First-principles data

bare Rh(111), ordered monolayer of the amine C4H11N (R-NH2 → RNH2*, R = butyl), 4.02 molecules per nm², 1 per cell | r²SCAN+rVV10 on rev-vdW-DF2 geometries (remark: this kind of calculation missed its lab check; such changes were mostly too negative) | work function shift ΔΦ on coating: -2.89 eV
HfSiO4 (I41/amd), Ti on Hf's site next to a vacancy of O, charge -1, spin 1/2, about Cs symmetry, nucleus: Ti with 7 O at 2.11 to 2.27 Å, part of the defect and with the most spin | PBEsol on HSE06 geometries (remark: transition-metal guests' couplings missed their lab check; the orbital term is left out, and may be large) | A<sub>dip</sub>(⁴⁷Ti) (A∥ = A<sub>iso</sub> + 2A_dip): 16.8 MHz